Computed values

clean (111) surface of platinum, surface Pt atom (bonded to 9 Pt, and to C of the adsorbate; 0.2 Å above the adsorbate-free surface's top heavy atom) beside the adsorbed product of the step InMe3 → InMe2* + Me*, 0.94 nm⁻² coverage
functional: RPBE ΔSCF on r2SCAN+rVV10 geometries
remark: its lab check passed, but had no case like this; the program warned about the relaxation's electronic state; the product may have lower forms
Pt 4f7/2 core-level binding energy (CLBE, Fermi-level reference, aligned to one measured peak): 71.45 eV
platinum 4f7/2 core-electron binding energy shift (ΔCEBE) from the same level in the substrate: 0.39 eV